[HSE06] wurtzite CdS (space group P63mc), vanadium (V, which isn't a vacancy) on Cd's site: nearest-neighbour V–S distance, charge state +1 = 2.34 Å, V displacement from the ideal lattice site, charge state +1 = 0.01 Å, nearest-neighbour V–S distance, charge state 0 = 2.44 Å, V displacement from the ideal lattice site, charge state 0 = 0.12 Å